Simulation summary

amorphous As27Sb23Se50 by r2SCAN meta-GGA (remark: a learned potential made the glass) -> static dielectric constant 20.313
amorphous Y2O3, interstitial O, mean over sites by HSE06 hybrid DFT (remark: this method missed its lab check; a learned potential made the glass; only 1 of 6 sites gave a value) -> vertical level above valence band (charge 0 to +1) -0.12 eV, vertical level below conduction band (charge 0 to +1) 5.27 eV
a-(Ta2O5)0.418(HfO2)0.255(ZrO2)0.255(SiO2)0.071 by r²SCAN+rVV10 (remark: a learned potential made the glass; this method failed its lab check; its conductivities tend to be low) -> Allen-Feldman thermal conductivity (100 K) 0.368 W/(m K), Allen-Feldman thermal conductivity (150 K) 0.502 W/(m K), Allen-Feldman thermal conductivity (200 K) 0.601 W/(m K), Allen-Feldman thermal conductivity (250 K) 0.674 W/(m K), Allen-Feldman thermal conductivity (400 K) 0.802 W/(m K), Allen-Feldman thermal conductivity (500 K) 0.844 W/(m K)
a-Ge31Te6Se63 (at.%) by r²SCAN with HSE06's shift (remark: a learned potential made the glass) -> refractive index at 1550 nm 2.588
a-Si38H29C21N12 (mass density 2.510 g cm⁻³) by r²SCAN+rVV10 (remark: a learned potential made the glass) -> harmonic heat capacity (100 K) 0.187 J/(g K), harmonic heat capacity (150 K) 0.358 J/(g K), harmonic heat capacity (200 K) 0.526 J/(g K), harmonic heat capacity (250 K) 0.680 J/(g K), harmonic heat capacity (300 K) 0.814 J/(g K), harmonic heat capacity (400 K) 1.02 J/(g K)
Ni50W24Ir14B12 metallic glass (at.%) by r2SCAN meta-GGA (remark: a learned potential made the glass) -> density 14.1 g/cm³
a-(Al2O3)0.504(SiO2)0.496 by r2SCAN meta-GGA (remark: a learned potential made the glass) -> static dielectric constant 7.025
amorphous SiAlOxNy (Si:Al = 79:21, O:N = 79:21) by r²SCAN+rVV10 (remark: a learned potential made the glass) -> harmonic heat capacity (100 K) 0.229 J/(g K), harmonic heat capacity (150 K) 0.385 J/(g K), harmonic heat capacity (200 K) 0.521 J/(g K), harmonic heat capacity (250 K) 0.636 J/(g K), harmonic heat capacity (300 K) 0.733 J/(g K), harmonic heat capacity (400 K) 0.878 J/(g K)
amorphous Sn34Ga33Zn33 oxide by r²SCAN+rVV10 (remark: a learned potential made the glass) -> Cahill-Pohl minimum thermal conductivity at 300 K 0.97 W/(m K), Cahill-Pohl minimum thermal conductivity at high temperature 1.1 W/(m K), longitudinal speed of sound 5.08 km/s, transverse speed of sound 2.61 km/s
a-Ca0.4Si0.38Al0.22O0.857N0.422 by r²SCAN+rVV10 (remark: a learned potential made the glass) -> Cahill-Pohl minimum thermal conductivity at 300 K 1.2 W/(m K), Cahill-Pohl minimum thermal conductivity at high temperature 1.5 W/(m K), longitudinal speed of sound 6.93 km/s, transverse speed of sound 3.77 km/s
a-(TiO2)0.62(ZrO2)0.38 by r²SCAN+rVV10 (remark: a learned potential made the glass) -> Cahill-Pohl minimum thermal conductivity at 300 K 1.2 W/(m K), Cahill-Pohl minimum thermal conductivity at high temperature 1.4 W/(m K), longitudinal speed of sound 6.46 km/s, transverse speed of sound 3.32 km/s
a-B45C10N45 (at.%, mass density 1.925 g cm⁻³) by r²SCAN+rVV10 (remark: a learned potential made the glass) -> harmonic heat capacity (500 K) 1.33 J/(g K), harmonic heat capacity (600 K) 1.48 J/(g K)